First-principles data

| compound | symmetry | system | functional | result |
|---|---|---|---|---|
| BIn₂NP₂ | Cm | - | vdW-DF2 | density of states N(E) averaged over approximately EF ± 0.2 eV 0.046 states/eV per atom |
| PdZn₂ | P3̄m1 | - | vdW-DF3-opt2 | density of states N(E) averaged over approximately EF ± 0.2 eV 0.340 states/eV per atom; average band velocity magnitude at EF 8.743 10⁵ m/s |
| BGa₄P₄Sb | R3m | at 3 GPa | optPBE-vdW | density of states N(E) averaged over approximately EF ± 0.2 eV 0.111 states/eV per atom |
| Ir5Ru | P4/mmm | - | DFT (LDA) | density of states N(E) averaged over approximately EF ± 0.2 eV 0.899 states/eV per atom |